tetragonal Pt2Ti (001) (No. 139) by r2SCAN => WF 4.91 eV